Within r2SCAN+rVV10, AlMe3 adsorbed on fluorinated wurtzite ZnO(0001), with 5.6 bridging F per nm² (associative (non-dissociative) adsorption at 0.92 nm⁻²) (remark: the slab has an unscreened polarization field; at best metastable, as a reacted form is lower in r2SCAN+rVV10; a bond of the surface opens) is found to have a substrate deformation energy E_def,sub of 1.01 eV, an adsorbate strain energy (distortion/interaction analysis) of 1.28 eV, a ΔE_int of the deformed adsorbate and slab of -4.32 eV and a change in nonlocal dispersion energy on adsorption of -0.41 eV.